W2AlB2 (tungsten aluminum boride) in P4/mbm, no. 127 by r2SCAN meta-GGA → r2SCAN E_ad(H2O) -0.82 eV, adsorption energy of H2O relative to that of NH3 at the r²SCAN level 0.343 eV